{"formula": "bismuth gold sulfide BiAu5S4", "sg": "#2", "xc": "DFT-r2SCAN", "nearest neighbours (Au–S) [Å]": 2.31, "nearest neighbours (Bi–S) [Å]": 2.86}
{"formula": "V12CrGe3", "sg": "Pmmm", "xc": "DFT-r2SCAN", "mean Bader charge (V) [e]": 0.42, "mean Bader charge (Cr) [e]": -0.79, "mean Bader charge (Ge) [e]": -1.40}
{"formula": "lead tin sulfide Pb5SnS6", "sg": "#12", "xc": "r2SCAN+rVV10", "field gradient Vzz (Sn) [×10²¹ V/m²]": 0.34, "field gradient's asymmetry (Sn)": 0.01}
{"formula": "intermetallic MoNiCu", "sg": "#187", "xc": "DFT-r2SCAN", "elastic constant (C11) [GPa]": 399, "elastic constant (C12) [GPa]": 169, "elastic constant (C13) [GPa]": 123, "elastic constant (C33) [GPa]": 495, "elastic constant (C44) [GPa]": 71.0}
{"formula": "mercury chromium oxide HgCrO4", "sg": "#63", "xc": "DFT-r2SCAN", "gap slope with pressure [meV/GPa]": -14.9, "computed gap slope with log volume [eV]": 0.66, "computed least direct gap slope with log volume [eV]": 0.68, "hydrostatic bulk modulus [GPa]": 44.5}
{"formula": "C19H17NO3", "sg": "#2", "xc": "r2SCAN+rVV10", "mean Bader basin volume (C) [Å³]": 9.7, "mean Bader basin volume (H) [Å³]": 6.4, "mean Bader basin volume (O) [Å³]": 16.7, "mean Bader basin volume (N) [Å³]": 13.3}
{"formula": "calcium titanium iridium oxide CaTi2IrO8", "sg": "#65", "xc": "DFT-r2SCAN", "energy above hull [meV/atom]": 105, "cohesive energy [eV/atom]": 5.85, "density [g/cm³]": 5.53, "formation energy with spin-orbit coupling [eV/atom]": -2.417}
{"formula": "Rb3As2Cl9", "sg": "P-3m1", "xc": "r2SCAN+rVV10", "mean Bader basin volume (Rb) [Å³]": 28.1, "mean Bader basin volume (As) [Å³]": 13.7, "mean Bader basin volume (Cl) [Å³]": 30.5}